Calculated properties

SrPtWO6 [P312] / HSE06 / lattice constant a 5.229 Å / lattice constant c 5.351 Å
AuBa₂Se [No. 63], Cl substitutional on Se (Cl_{Se}), substitution level 1/8 / r2SCAN / lattice constant a 4.548 Å / lattice constant b 25.77 Å / lattice constant c 4.820 Å / mean distance from the doped site to its 6 nearest neighbours 3.366 Å / change in volume per atom -0.929 %
NaCsPH [No. 156] / r2SCAN / lattice constant a 5.105 Å / lattice constant c 4.884 Å
Au3Cu4 [Fmmm] / r2SCAN / lattice constant a 4.299 Å / lattice constant b 4.301 Å / lattice constant c 21.41 Å / density 14.18 g/cm³ / mean distance to the nearest neighbour 2.559 Å / mean distance from Au to its 13 nearest neighbours 2.833 Å
Pt₅ZrAs [No. 123] / r2SCAN / lattice constant a 4.026 Å / lattice constant c 7.188 Å
A15 RhCr₃ [No. 223], Pt substitutional on Rh (Pt_{Rh}), substitution level 1/8 / r2SCAN / lattice constant a 4.600 Å / mean distance from the doped site to its 12 nearest neighbours 2.602 Å / change in volume per atom 0.420 %
Cu₁₃Ni₂ [No. 2] / r2SCAN / lattice constant a 4.346 Å / lattice constant b 5.639 Å / lattice constant c 7.542 Å
GaInCu₂S₄ [No. 121], Ag substitutional on Cu (Ag_{Cu}), 25% Ag doping / r2SCAN / lattice constant a 5.472 Å / lattice constant c 10.98 Å / mean distance from the doped site to its 4 nearest neighbours 2.496 Å / change in volume per atom 3.680 %